LaFe2Sn [P63/mmc] by DFT (PBEsol) (remark: without LO-TO splitting) → highest zone-center phonon frequency 267 cm-1
orthorhombic PbGe2SSe2 [Imm2] by MACE-MPA-0 (machine-learned potential) → lowest optical phonon at the zone centre (negative if imaginary) -122.4 cm⁻¹
Ru2PtPdNi4 [Pmm2], on the lattice of Fe2PtPdNi4 by DFT (LDA) → density of states within about 0.2 eV of the Fermi level 1.670 states/eV per atom
monoclinic SnSb2O6 [C2/c] by DFT (r2SCAN) → refractive index at 193 nm 1.961, extinction coefficient at 193 nm 1.067
triclinic C28H30O2S2 [P-1] by r2SCAN+D3(BJ) → longest distance from S to its first shell of neighbours 1.747 Å
orthorhombic In2ZnN [Cmcm], under uniaxial strain of +3% in the [100] direction by DFT (r2SCAN) → density of states within about 0.2 eV of the Fermi level 0.207 states/eV per atom, energy relative to the unstrained cell 5.434 meV/atom, uniaxial stress, positive in tension 3.592 GPa
hexagonal RbKNaBi [P6_3mc] by DFT (PBEsol) → shear modulus (Hill average) 8.00 GPa, Young's modulus (Hill average) 19.88 GPa, elastic constant C11 26.56 GPa, elastic constant C12 8.73 GPa, elastic constant C13 6.38 GPa, elastic constant C33 21.15 GPa
orthorhombic ordered ZnS0.2Te0.8 [Imm2] by hybrid DFT (HSE06) → calculated band gap 2.02 eV
trigonal ordered Ga0.625Al0.375Te0.375Se0.625 [P3m1], under an applied pressure of 2 GPa by r2SCAN+D3(BJ) (remark: doubtful: two programs disagree under rev-vdW-DF2) → hole mass (harmonic mean over directions) 0.307 m_e
tetragonal La2Ir3GaSi4 [P-4m2] by DFT (r2SCAN) → volume 18.0 Å³/atom
cubic MgNbRuAl [F-43m] by N12 → volume 15.4 Å³/atom
Au5InF8 [R-3m] by SCAN → density of states within about 0.4 eV of the Fermi level 0.697 states/eV per atom
triclinic ordered AgAlSTe0.5Se0.5 [P1], ordered P1 structure with 50% unlike-atom pairs by DFT (PBEsol) → energy relative to the P1 order with 67% unlike pairs 145.9 meV/atom
trigonal ordered MoS0.5Te1.5 [P3m1], biaxial ε_∥ = +2%, (0001) plane by DFT (LDA) → energy relative to the unstrained cell 10.26 meV/atom, mean in-plane stress, positive in tension 3.544 GPa
Hf4Zn2Cd5 [P2/m] by DFT (r2SCAN) → density 10.71 g/cm³, mean distance to the nearest neighbour 2.796 Å, lattice constant a 7.450 Å, lattice constant b 3.063 Å, lattice constant c 9.581 Å, β of the conventional cell 93.58 °
orthorhombic ordered W0.75Mo0.25O3 [Pmmm], biaxial ε_∥ = -1.6%, (010) plane by DFT (PBEsol) (remark: doubtful) → hole mass (harmonic mean over directions) 1.668 m_e